First-principles data

Compound, Space group, Case, Functional, Remark, Result
Co7Ti6, R-3m, -, r2SCAN, doubtful, magnetic moment 0.46 μB/atom
magnesium boronitride, P4/mmm, "(110) surface, 10.9 Å film", HSE06, -, mean nearest-neighbour (NN) spacing 1.742 Å; film thickness measured between the outermost atomic centers 8.845 Å; shortest interatomic contact 1.337 Å
AuSi2SrZn, I-4m2, -, r2SCAN+SOC, -, D(E) averaged from about 0.4 eV below to about 0.4 eV above EF 0.224 states/eV per atom
Ag2HgSnSSe3, Cm, "Au substituting for Hg, 1 in 4", LDA, doubtful: it includes the strain energy of another functional's geometry, substitutional energy 1.20 eV